Within LC-ωPBE-D3(BJ)/SMD//B3LYP-D4, the aqueous oxidation of the Si-H bond of SiH-H on an edge of a ten-atom cage cut from silicon and capped with H, as on a (100) face (a cluster model of silicon) by H2O2 (3 additional explicit water molecules, 1 M etchant, stepwise oxidation) (remark: this method missed its lab check; the change with temperature is unreliable) is found to have a log10 of the pseudo-first-order Eyring rate constant per bond in s⁻¹ at 80 °C and 1 mol/L etchant of -12.1.

Within r²SCAN+rVV10, the etch step (*Ge)2(*SiH)GeH + H2O(g) + H2O(g) → (*Ge)2(*SiH)Ge(OH) + H2(g) + H2O(g) (H2O replacing H, with a second H2O as the proton's relay) on Si₀.₅Ge₀.₅(100)(2×1) with one H per dimer atom (1.22 nm² surface cell) (remark: one random arrangement of the alloy) is found to have a lower bound on the magnitude of the transition-state imaginary frequency of 1193 1/cm.

An N atom (in C12H31MoN4; bonded to 2 C and Mo) of reacted Mo(NtBu)2(NMe2)2 (turned into C12H31MoN4 (with H from the slab, on O)) on a-SiO₂ functionalized with OH at 4.1 groups/nm² (coverage = 0.34/nm2) was studied in r²SCAN+rVV10 (remark: one small patch, and a learned potential made the glass; the surface is metastable, as it has a lower form; other products may be lower), where its d(N–C) equals 1.45 Å, its d(N–Mo) equals 1.97 Å and its height above the topmost non-hydrogen atom of the adsorbate-free surface equals 2.0 Å.

Within r2SCAN, a free-standing 0.66 nm thick (100) film of CoSi (space group P2₁3, #198) (12 atomic layers thick, Co/Si termination on both sides, each cut 0.87 Å above the adjacent Co/Si layer, ordered O adsorption on the top side at a coverage of 5.2 atoms/nm²) (remark: magnetic here, unlike the bulk, perhaps spuriously) is found to have a Fermi-level DOS normalized per conductor atom of 0.308 states/(eV atom).

GaN (space group P63mc) (wurtzite structure, under a constant hydrostatic pressure of 4 GPa, in tension along [2-1-10], other stresses relaxed, stress and strain counted from the hydrostatic state) was studied in r2SCAN, where its bond distance r_Ga–N (bond with the largest elongation, ε_tensile = 0%) equals 1.936 Å, its bond distance r_Ga–N (bond with the largest elongation, ε_tensile = 1%) equals 1.941 Å, its bond distance r_Ga–N (bond with the largest elongation, ε_tensile = 2.5%) equals 1.949 Å, its bond distance r_Ga–N (bond with the largest elongation, ε_tensile = 5%) equals 1.964 Å, its bond distance r_Ga–N (bond with the largest elongation, ε_tensile = 7.5%) equals 1.981 Å and its bond distance r_Ga–N (bond with the largest elongation, ε_tensile = 10%) equals 2.000 Å.

Within r²SCAN+rVV10, Si(nPr)(OMe)3 adsorbed on bare W(110) (0.67 intact molecules per nm²) (remark: partly dissociated, with a bond stretched by over 18%; at best metastable, as a reacted form is lower in r2SCAN+rVV10) is found to have a net atoms-in-molecules (Bader) charge on the adsorbate of -0.92 e and a change in work function on adsorption (ΔΦ) of -1.21 eV.

A substitutional Cd atom in diamond-cubic Ge was studied in DD-RSH-CAM, where its d_min(Cd–Ge), q = 0 equals 2.49 Å, its off-center distance of the Cd dopant, charge state 0 equals 0.03 Å, its d_min(Cd–Ge), q = -1 equals 2.49 Å and its off-center distance of the Cd dopant, charge state -1 equals 0.02 Å.

the reaction Al(CH₃)₂* + ScCl₃* → Al(CH₃)₂Cl* + ScCl₂* on the Al/Sc-terminated Al₃Sc(111) surface was studied in RPBE//rev-vdW-DF2 (remark: the saddle is only one stage's, and another may be higher; DFT didn't follow the whole path), where its E_TS − E_IS, with the reactants adsorbed separately as the initial state equals 1.14 eV.

gaseous H3PO4 (name: phosphoric acid) was studied in ωB97M-V//ωB97X-D3(BJ), where its O 2p AO contribution to the ionized MO (vertical ionization) equals 95 % and its rms radius of the hole orbital for vertical ionization equals 1.4 Å.

One impact of a neutral 25 eV Ar atom on F/Si(100) at a coverage of 13.5 atoms/nm² (starting from the clean p(2×2) buckled-dimer surface) (normally incident, aimed 0.72 Å from F at height 1.0 Å and 1.81 Å from Si at depth 0.2 Å, substrate temperature 0 K, depths relative to the highest substrate atom, negative above it) was studied in r²SCAN molecular dynamics (remark: one trajectory, not a mean), where its distance from the projectile to the nearest atom at 1.2 fs equals 3.25 Å, its distance from the projectile to the nearest atom at 7.1 fs equals 2.62 Å, its distance from the projectile to the nearest atom at 13.1 fs equals 2.02 Å, its distance from the projectile to the nearest atom at 19.6 fs equals 1.60 Å, its distance from the projectile to the nearest atom at 21.1 fs equals 1.58 Å and its distance from the projectile to the nearest atom at 30.2 fs equals 1.87 Å.

the gas-phase addition MoO2Br2 + HI → MoO(OH)Br2I was studied in ωB97M-V//ωB97X-D3(BJ), where its Eckart tunneling correction factor for the highest transition state at 100 °C equals 2.3, its Eckart tunneling correction factor for the highest transition state at 200 °C equals 1.7, its Eckart tunneling correction factor for the highest transition state at 300 °C equals 1.4 and its Eckart tunneling correction factor for the highest transition state at 400 °C equals 1.3.

Within r2SCAN, a complex of a Li substitutional on Zn and the H interstitial in wurtzite ZnO (charge 0, C3v symmetry, local vibrational mode: the highest of 5, mainly a stretch of O-H) is found to have a fraction of the mode's kinetic energy localized on the defect's H atom of 0.94, a fractional contribution to the kinetic energy of the mode from one oxygen atom located 0.97 Å from the defect hydrogen of 0.06 and a tilt of the defect H atom's oscillation direction away from the c-axis of 0 degrees.

The reaction Ru(tmm)(CO)3 → Ru(tmm)(CO)2* + CO* (Ru(tmm)(CO)3 = tricarbonyl(trimethylenemethane)ruthenium) at a full inhibitor layer of ethanol (bound by EtOH → C2H5O* + ½ H2; 4.7 per nm²), less one molecule per cell, on bare Cu(111) surface (1.48 nm² supercell) was studied in r²SCAN+rVV10 (remark: the inhibitors move aside, over an unknown barrier), where its net Bader charge of the reacting Cu atom at the TS equals 0.18 e, its net Bader charge of the reacting Ru atom at the TS equals 0.62 e and its net Bader charge of the reacting C atom at the TS equals 0.71 e.

monoclinic P21/c Hf₀.₅Zr₀.₅O₂ doped with 6.25% Ge on the cation sites (epitaxial constraint: polar phase (001), biaxial strain +3%, orientation of lowest energy for this phase, 1 SQS, Hf₁₅Zr₁₅Ge₂O₆₄) was studied in PBEsol (remark: not checked against measurements), where its average low-frequency dielectric constant at constant strain equals 20.0, its static out-of-plane κ at fixed strain, long and twofold axes in the film plane equals 21.8, its tr(ε_∞)/3 equals 5.09, its smallest principal value of ε_r^S (static) equals 17.4, its intermediate principal value of the clamped static dielectric tensor equals 20.7 and its largest principal static dielectric constant at fixed strain equals 21.9.

Within transition-state theory on r²SCAN+rVV10, the reaction Hf(NMe2)4 → C8H23HfN4* + H* (by C-H scission; Hf(NMe2)4 = tetrakis(dimethylamido)hafnium) at a full inhibitor layer of butanethiol (bound by BuSH → C4H9S* + ½ H2; 6.1 per nm²) on bare Co(0001) surface (supercell area 1.47 nm², p_gas = 10 Pa) (remark: not checked against measurements; a surface atom is drawn up, over an unknown barrier; from a constrained structure, not a true saddle; with estimated vibrations) is found to have a lg(A/s⁻¹) for the forward reaction of the adsorbed reactant, T = 250 °C of 9.9 and a lg(k/s⁻¹) for the reaction starting from the adsorbed state, 250 °C of -37.6.

Within PBEsol, the Al vacancy on Al-terminated L12 Al3Zr(110) (ideal cut, lowest-energy termination) (remark: the same calculation in r2SCAN missed its lab check on pure metals' adatoms) is found to have a migration energy E_m for motion along [001] of 0.99 eV, a ΔE_f + ΔE_m for diffusive transport along [001], stoichiometric crystal at 300 °C of 1.40 eV, a migration barrier perpendicular to [001] of 0.93 eV and an E_a of diffusion ⊥ [001], formation energy included, stoichiometric crystal at 300 °C of 1.34 eV.

Within r²SCAN+rVV10, polar orthorhombic (Pca21) ZrO2 with Gd on 6.25% of the cation sites, Si on 3.12% of the cation sites and compensating vacancies on 1.56% of the O sites (stress-free, one quasi-random Zr29Gd2SiO63 cell, lowest unconstrained path found for polarization reversal in 32 formula units) (remark: 4f levels left out) is found to have a saddle-point volume per cation site of 34.24 Å³ and a calculated energy gap (at the transition state) of 3.98 eV.

Within r²SCAN+rVV10, free-standing 2H-MoSe₂ monolayer containing Cr_Mo beside V_Se (remark: a lower bound, as the guest's own compounds aren't counted; not checked against measurements) is found to have a formation energy at q = 0 under molybdenum-rich conditions with body-centered cubic chromium as the Cr source of 2.54 eV and a formation energy at q = 0 under selenium-rich conditions with body-centered cubic chromium as the Cr source of 1.52 eV.

gaseous Co(MeCp)⁻ (anion of: (methylcyclopentadienyl)cobalt) was studied in ωB97M-V//ωB97X-D3(BJ), where its multiplicity of the electronic ground state equals 4.

the reaction HCOOH* + Br* → HCOO* + HBr* on Mo(110) was studied in harmonic transition-state theory on rev-vdW-DF2 (remark: this method missed its lab check on barriers), where its lg(k_f/s⁻¹) at 200 °C, site-normalised, unit coverages equals -1.1, its lg(k_f/s⁻¹) at 300 °C, site-normalised, unit coverages equals 1.4, its lg(k_f/s⁻¹) at 400 °C, site-normalised, unit coverages equals 3.1 and its log10 of the reverse rate coefficient in s⁻¹ per surface site at 300 °C, for unit coverages of the reacting species equals 12.1.

the gas-phase dissociation SnH2(vinyl) → SnH(vinyl) + H was studied in PBE0-D3(BJ)//ωB97X-D3(BJ) (remark: not checked against measurements), where its bond dissociation energy D_0 equals 1.92 eV.

CH₂CHOH on Ir(111) was studied in r²SCAN+rVV10//rev-vdW-DF2 (remark: the same calculation in rev-vdW-DF2 missed its lab check on binding energies), where its harmonic ΔG_ads at 200 °C, 10 Pa equals -0.44 eV, its harmonic ΔG_ads at 300 °C, 10 Pa equals -0.15 eV and its harmonic ΔG_ads at 400 °C, 10 Pa equals 0.13 eV.

CHNH₂* → CHNH* + H* on the Al-terminated Al₃Ti(110) surface was studied in harmonic transition-state theory on optB88-vdW//rev-vdW-DF2 (remark: the same calculation in rev-vdW-DF2 missed its lab check on barriers), where its log10 of the rate constant of the forward reaction in s⁻¹ at 200 °C equals 4.4, its log10 of the rate constant of the forward reaction in s⁻¹ at 300 °C equals 5.8, its log10 of the rate constant of the forward reaction in s⁻¹ at 400 °C equals 6.9 and its log10 of the reverse rate coefficient in s⁻¹ per surface site at 300 °C, for unit coverages of the reacting species equals 2.2.

Within HSE06, a Si substitutional on Al in α-Al₂O₃ (q = +1) is found to have a minimum principal value of the onsite force-constant tensor Φ_ii of the silicon atom of 27.6 eV/Å², a Si self-force constant in the principal direction of intermediate stiffness of 30.1 eV/Å² and a maximum principal value of the onsite force-constant tensor Φ_ii of the silicon atom of 30.1 eV/Å².

The reaction O-[C3H9Si]* + Ru(EtCp)2 → O-Ru(EtCp)* + [C3H9Si]EtCp (Ru(EtCp)2 = bis(ethylcyclopentadienyl)ruthenium) at a full inhibitor layer of (dimethylamino)trimethylsilane (bound by SiMe3(NMe2) + H* → SiC3H9* + C2H7N; 3.9 per nm²) on amorphous Ta2O5 with 4.7 OH per nm² (1.27 nm² cell, gas at 10 Pa) was studied in transition-state theory on rev-vdW-DF2//r²SCAN+rVV10 (remark: not checked against measurements; crowded by its periodic images; from a constrained structure, not a true saddle; one patch of a glass that a learned potential made; the slab has a lower form; with estimated vibrations), where its Arrhenius activation energy of the reaction from the adsorbed state at 250 °C equals 6.59 eV and its lg(k/s⁻¹) for the reaction starting from the adsorbed state, 250 °C equals -51.4.

SiHI* → SiH* + I* on the Si-terminated NbSi₂(101̄2) surface was studied in rev-vdW-DF2 (remark: this method missed its lab check; the saddle is mainly another motion than the bond's breaking), where its E_a from the adsorbed reactant equals 0.51 eV.

Within r²SCAN+rVV10 on r²SCAN geometries, the recoil ejection of As from the surface of bare GaAs(110) (kick 25° from the outward normal at a random open azimuth to the As atom, which has 3 As-Ga bonds to the surface and is outermost, 1.35 nm² cell at 0 K) (remark: not checked against measurements) is found to have an energy required to fully detach neutral As without re-optimisation of any atomic positions of 5.92 eV.

Within r²SCAN-D4//PBE0-D3(BJ), the gas-phase reaction SbH2(iPr) → SbH3 + propene (remark: not checked against measurements) is found to have a reaction enthalpy at 298 K of 90.7 kJ mol⁻¹.

Within ωB97M-V/SMD//B3LYP-D4, the second transition state for Si–O bond breaking in aqueous SiO₂ etching by H2O with the aid of NH₃ (cluster model SiF₃-OSi(OH)₃) (3 further explicit waters, etchant at 1 mol/L, associative path; at this point: 2 H transfers) is found to have a Wiberg bond index (WBI) for the Si-O bond to the departing group of 0.69, a partial charge on the central Si from IAO population analysis of 2.02 e and a leaving-oxygen IAO charge of -1.03 e.

Within CCSD(T)//ωB97X-D3(BJ), the gas-phase ion-pair formation e⁻ + Si(NEt2) → Si⁻ + NEt2⁺ (rearranged) + e⁻ (remark: not checked against measurements) is found to have a 0 K thermochemical threshold energy of 7.61 eV.

Within r²SCAN+rVV10 on rescaled rev-vdW-DF2 geometries, atomic C on the Rh(111) surface (1.8 C atoms/nm², most stable site) (remark: the same calculation in rev-vdW-DF2 missed its lab check on pure metals; the slab may have a lower magnetic state) is found to have an energy of adsorption per C atom from CH₄ gas, releasing 2 H₂ to the gas phase (negative for an exothermic reaction) of 1.48 eV.

A C atom (bonded to H and 2 N; C-N 1.33 Å) of intact adsorbed 1,2,4-triazole on (1̄11)-oriented monoclinic HfO₂ after surface hydroxylation (2.3 × 10¹⁴ terminal and 2.3 × 10¹⁴ bridging OH groups/cm²) (coverage = 0.76/nm2) was studied in r²SCAN+rVV10, where its d(C–H) equals 1.08 Å and its height above the topmost non-hydrogen atom of the adsorbate-free surface equals 2.3 Å.